Calculated properties

O vacancy with added NH near the interface of amorphous HfO<sub>2</sub> on amorphous InGaZn<sub>4</sub>O<sub>7</sub>, 0.6 Å into the amorphous InGaZn4O7 from interface 1 by HSE (remark: one site in one model; the passivant doesn't stay bonded at the defect; this method missed its lab check) → transition level above valence band of amorphous InGaZn4O7 (+3/0) 1.43 eV